DFT results

When Hf2TiVN4 (P2/m) is calculated with SCAN, the density of states within about 0.2 eV of the Fermi level is 0.237 states/eV per atom, the spin polarisation near the Fermi level is -37.82 % and the largest spin moment on one atom is 1.983 μB.
We ran PBEsol on rhombohedral HgGaTe2 (mercury gallium telluride) (R-3m) (remark: doubtful) and found that its density of states within about 0.2 eV of the Fermi level is 0.234 states/eV per atom.
We ran revTPSS on C15 CaPt2 (Fd-3m) and found that its density of states within about 0.2 eV of the Fermi level is 0.706 states/eV per atom.
When tetragonal Sr2TiRuO6 (strontium titanium ruthenium oxide) (P4/mmm) is calculated with TPSS, the density of states within about 0.2 eV of the Fermi level is 0.379 states/eV per atom.